WSi2 (I4/mmm), phosphorus trapped by the tungsten vacancy / r²SCAN+rVV10 on rescaled r²SCAN geometries (remark: not checked against measurements) / log₁₀ c_v for 50% P trapping at 100 °C (c_v in vacancies per host atom): -62.1 / log₁₀ c_v for 50% P trapping at 400 °C (c_v in vacancies per host atom): -34.8 / log₁₀ c_v for 50% P trapping at 800 °C (c_v in vacancies per host atom): -22.2